Sr2AuN (R3m, no. 160), (11-20)-oriented surface, 7.6 Å thick
functional: DFT (r2SCAN)
ionization potential: 2.0 eV

Zr4SnSe10, sheet
functional: DFT (r2SCAN)
ionization potential: 6.1 eV

ScOI, Br substituting for I (2-fold site) in a sheet, 12.5% Br
functional: DFT (r2SCAN)
remark: doubtful
ionization potential: 6.1 eV

tristrontium aluminate (I4/mmm, no. 139), (101)-oriented surface, 11.0 Å thick
functional: hybrid DFT (HSE06)
ionization potential: 5.4 eV

ordered Cd0.2Zn0.8S0.2Se0.8 (I-4m2, no. 119), (100)-oriented surface, 6.0 Å thick
functional: hybrid DFT (HSE06)
ionization potential: 6.1 eV

CaSb2O4 (C2/m, no. 12), sheet, layer number N = 1
functional: HSE06+D3(BJ)
ionization potential: 5.7 eV

CaSe2O5 (C2/c), (001) surface, 13.4 Å film
functional: rev-vdW-DF2
ionization potential: 6.7 eV

Sr2IrNiO6 (I4/m, no. 87), (100)-oriented surface, 10.9 Å thick
functional: r2SCAN+rVV10
ionization potential: 5.0 eV

AsSeCl (C2/m, no. 12), sheet, layer number N = 1
functional: DFT (LDA)
ionization potential: 6.2 eV

CdHgOSe (Pca21, no. 29), (100)-oriented surface, 6.7 Å thick
functional: DFT (r2SCAN)
ionization potential: 5.6 eV

ordered SrZnGe0.5Sn0.5 (P-6m2, no. 187), (11-20)-oriented surface, 4.5 Å thick
functional: hybrid DFT (HSE06)
remark: doubtful: this k-mesh is coarse for a metal
ionization potential: 3.4 eV

Mg6S5Se (C2/m, no. 12), (010)-oriented surface, 16.6 Å thick
functional: DFT (r2SCAN)
ionization potential: 5.2 eV